Computed values

We ran MACE-MPA-0 (machine-learned potential) on Sn4S5 in I4/m, no. 87 and found that its heat of formation is -0.37 eV atom⁻¹.

When SrCuAgSiSSe3 in P1 is calculated with M11-L, the calculated smallest direct gap is 1.396 eV.

When V6SiAs in Pm-3, no. 200 is calculated with BLYP, the electronic density of states near the Fermi level (within about 0.2 eV) is 1.292 states/eV per atom.

When Al2Te3 in Cc, no. 9 (at p = 1 GPa) is calculated with r2SCAN, the largest Al–ligand distance in the first coordination shell is 2.671 Å and the dilatation ΔV/V is -3.320 %.